C16H12N2O (P-1) by r²SCAN+rVV10 → hole mass (at 8° from a) 6.2 m_e, hole mass (at 24° from the normal to the ac plane) 22 m_e, hole mass (at 13° from [011]) 31 m_e
tetragonal MoPt9In2 (P4/mmm) by DFT (r2SCAN) → net moment 0.00 μB/atom